Crystal; Symmetry; System; Theory; Result; expt.
Sr2NbMoO6; C2; -; DFT-r2SCAN; formation energy per atom -2.90 eV per atom; -
B2 CuBe; -; -; DFT-PBE; "calculated density 6.16 g cm⁻³; formation energy ΔE_cp relative to the most competing phases 3 meV/atom; atomisation energy per atom 3.73 eV per atom; DOS at E_F 0.25 per eV per atom"; -
CsAuSe; I4/mmm; -; DFT-HSE06; theoretical electronic band gap 2.10 eV; -
NiCo(TeO₃)₂; P2₁; -; r2SCAN+U; "largest atom-resolved magnetic moment 2.60 Bohr magnetons; net magnetization 0.08 T; min(E_non-FM) − E_FM -1.7 meV per magnetic atom"; -
Ba₂PdO₂I₂; I4/mmm; -; r2SCAN+rVV10; theoretical electronic band gap 0.00 eV; -
MgMnSe₂; Pmma; -; DFT-r2SCAN; "calculated density 4.86 g cm⁻³; formation energy ΔE_cp relative to the most competing phases 31 meV/atom; atomisation energy per atom 3.67 eV per atom"; -
EuSi(PO₄)₂; R-3; -; DFT-r2SCAN; average volume per atom 11.1 Å3/atom; -
BaMgS₂; Cmcm; -; G₀W₀@r2SCAN, before the exciton; theoretical G₀W₀ quasiparticle gap (excitonic effects neglected) 4.07 eV; -
LuIrZn₂; Fm-3m; -; DFT-PBE; magnetization M 0.00 Bohr magnetons per atom; -
Ruddlesden–Popper Na₂La₂Ti₃O₁₀; -; -; DFT-r2SCAN; bulk modulus B 146 GPa; -
NbS₄; C2/m; NM calculation; HSEsol; "theoretical min. direct gap 1.64 eV; calculated density 2.92 g cm⁻³"; NbS4 (amorphous): density = 3.38 g/cm³ (mechanochemically prepared powder, gas pycnometry)
titanite-type NaFe(AsO₄)F; -; -; a test of r2SCAN+U's magnetic order (no splitting calculated); mean AM spin splitting at the HSE06 level 0.000 eV; -
HgFe2OF5; I-4m2; -; r2SCAN+U; magnetization M 0.00 Bohr magnetons per atom; -
Mn2IrPt; I4/mmm; -; DFT-r2SCAN; theoretical electronic band gap 0.00 eV; -
Ag₂CrReO₆; R-3; -; r2SCAN+U; formation energy per atom -1.41 eV per atom; -
Hf₂CO; R-3m; -; DFT-r2SCAN; magnetization M 0.00 Bohr magnetons per atom; -